DFT results

## bare Ir(111), surface Ir atom (bonded to 9 Ir, and to O of the adsorbate; level with the adsorbate-free surface's top heavy atom; one of 2 alike) beside intact adsorbed W(CO)6, coverage 0.98 per nm²
RPBE ΔSCF on r²SCAN+rVV10 geometries results
remark: its lab check passed, but had no case like this; at best metastable, as a reacted form is lower
Ir 4f7/2 binding energy (referenced to the Fermi level, calibrated to one measured line): 60.58 eV
Ir 4f7/2 BE shift from the substrate signal: -0.23 eV